HSE06 ΔSCF on r²SCAN geometries predicts that an In atom (neighbours O at 2.11, 2.14, 2.20, 2.20 and 2.23 Å; H at 1.90 Å; nearest metal In at 3.11 Å; 1.9 Å from the defect) at interstitial H (charge -1; as H on metal; nearest metals In at 1.9 Å, In at 2.0 Å, In at 2.8 Å, In at 2.8 Å and In at 3.3 Å) in In2O3 (amorphous) (remark: not checked against measurements; a learned potential made the glass; usually not the lowest form at this charge; without the cell's charged background, about 0.2 eV higher per unit of positive charge) has an In 3d core-level binding energy shift relative to the In average in the defect-free film of -0.41 eV. r²SCAN+rVV10 predicts that the etch step F2(g) → F (on a further Si and a further Si) + F (on a further Si), with the surface's Si-Si and Si-Si parted (the first reaction of F2 near the Si-O back bond of (*O)2(*SiH)SiH; O inserted in two of its back bonds) on Si(100)-(2×1), with one H on each dimer atom (1.18 nm² cell) (remark: this method missed its lab check on barriers; another bond may react more easily; no saddle was found) has an energy barrier measured from the path's initial state of 0.00 eV. r²SCAN+rVV10 gives a Ge dangling bond back-bonded to three Ge atoms near the GeO2/Ge(001) interface (1.5 Å into the Ge from interface 2, total charge 0, reaction: Ge• + HF → Ge-F + H) (remark: one path at one site in one model; the released atom ends up bonded, not free; more than one step, with one saddle converged; not checked against measurements) a saddle-point energy relative to the neutral dangling bond and HF at infinite separation of 0.90 eV. PBE0-D3(BJ)//ωB97X-D3(BJ) predicts that the gas-phase dissociation InH(NEtMe) → InH + NEtMe (remark: not checked against measurements) has a bond cleavage energy at 0 K of 1.05 eV. ωB97M-V//ωB97X-D3(BJ) gives gaseous Si(CF3)3 (name: tris(trifluoromethyl)silicon) a proportion of Si 3p character in the vertically ionised molecular orbital of 64 %, a proportion of Si 3s character in the vertically ionised molecular orbital of 12 %, a proportion of F 2p character in the vertically ionised molecular orbital of 12 %, a proportion of C 2p character in the vertically ionised molecular orbital of 5 %, an ionized-orbital character not attributable to occupied free-atom shells (vertical ionization) of 5 % and an RMS radius of the orbital vacated by vertical ionization of 1.6 Å. r²SCAN-D4//ωB97X-D3(BJ) gives gaseous CH2Cl (name: chloromethyl radical) (remark: this method's mean absolute error is over its lab check's limit) an adiabatic EA of 0.45 eV. r²SCAN+rVV10 predicts that wurtzite Al0.75Sc0.25N with 8.33% of the anions replaced by P (cell relaxed to zero stress, single Al36Sc12P4N44 SQS, all units switched together via the layered hexagonal phase) has a volume per cation at the transition state of 22.62 Å3, a lattice parameter ratio c/a of the transition-state structure of 1.282 and a calculated band gap E_g (at the transition state) of 1.47 eV. PBEsol (partly with r²SCAN force constants) + T-matrix and Boltzmann transport gives interstitial O in zinc-blende GaAs (space group F-43m) (charge -2, no free-carrier scattering, 1e20 defects/cm³) (remark: the same calculation in r2SCAN missed its lab check on dopants that give free carriers; the defect's scattering is probably a little low) a phonon thermal conductivity at 300 K including only the defect's force-constant perturbation and not its mass of 20.7 W/m-K. optB88-vdW on rev-vdW-DF2 geometries gives an ordered monolayer of the phosphonic acid C11H25O3P (R-PO(OH)2 → RPO3H* + ½ H2, R = undecyl) on unmodified copper (111) (5.21 molecules/nm², 2 per cell) (remark: this kind of calculation missed its lab check; such changes were mostly too negative; noisy by about 0.05 eV) a WF shift vs. uncoated substrate of -1.05 eV. optB88-vdW//rev-vdW-DF2 gives the splitting of SiCl2SiCl3* into SiCl3* and SiCl2* on the tetragonal MoSi2(112) surface with silicon as the outermost layer (remark: the same calculation in rev-vdW-DF2 missed its lab check; only an estimate, as no saddle converged) an activation barrier relative to the adsorbed reactant of 0.70 eV. PBE0-D3(BJ)//ωB97X-D3(BJ) gives the electron-impact fragmentation of Pb(OH)3 gas into the positive ion Pb(OH)2⁺ and the negative ion OH⁻ (remark: not checked against measurements) a thermochemical threshold at 0 K of 8.71 eV. r²SCAN-D4//ωB97X-D3(BJ) gives the entrance-channel complex of MoOF4(g) + Si(OH)(OSiH3)3(g) → Mo(OSi(OSiH3)3)(OH)F4(g) (singlet; second reactant: a molecular model of a lone silanol; surface modeled: silica) (remark: not checked against measurements) a relative enthalpy ΔH at 298 K (isolated reactants taken as zero) of -31.9 kJ/mol.